## GdTlO2 in Pnma
PBE+U results
volume: 18.3 Å3/atom